Simulation summary

With PBEsol, we obtain for ScMn2Al5 (I4/mmm) (+0.8% biaxial strain in the (001) plane) a net magnetic moment μ of 0.00 μB per atom. With PBEsol, we obtain for LaCu3Sb2 (P-3m1) a density of states N(E) averaged over approximately E_F ± 0.2 eV of 0.122 states/eV per atom. With PET-OMat-S (machine-learned potential), we obtain for Ti3Ni2Zn (P4/mmm) (+1.5% shear strain between [001] and [110]) an E(ε) − E(0) of 0.553 meV per atom and a shearing stress (τ) of 0.824 GPa. With PET-OMat-S (machine-learned potential), we obtain for stannite Cu2HgSnSe4 (+2% biaxial strain in the (001) plane) an E(ε) − E(0) of 3.193 meV per atom and a mean in-plane normal stress in the tension-positive convention of 1.001 GPa. With MGGAC, we obtain for CSe2 (Pa-3) a reciprocal of the direction-averaged inverse hole effective mass of 1.232 m₀. Calculations on FeCo5Al4 (P4/mmm) (at 10 GPa) with r2SCAN yield a net magnetic moment μ of 0.55 μB per atom. With r2SCAN+D3(BJ), we obtain for TiRe2S4Se2 (P3m1) (at 2 GPa) a calculated bandgap energy of 0.00 eV. With PET-OMat-S (machine-learned potential), we obtain for Sr2PI (R-3m) a volume of 35.2 Å³ per atom. With PBEsol+SOC, we obtain for Mn3Ag2 (I4/mmm) a density of states N(E) averaged over approximately E_F ± 0.2 eV of 0.859 states/eV per atom, a maximum atom-resolved spin moment of 3.582 μ_B and a largest magnitude of the atomic orbital moment μ_L of 0.004 μ_B. Calculations on LiVSe2 (R3m) (-0.75% biaxial strain in the (0001) plane) with LDA yield an average electron effective mass of 0.84 m₀. With r2SCAN, we obtain for Al2Ga3P4As (R3m) a crystallographic density D_x of 3.689 g/cc, a ⟨d_NN⟩ of 2.369 Å, an a of 3.889 Å, a c-axis lattice parameter of 47.63 Å and an average nearest-neighbor distance at the 4-coordinate Al site of 2.386 Å. Calculations on W2Mo3Ni (Cm) with HSE06 yield a formation energy per atom of 0.38 eV/atom.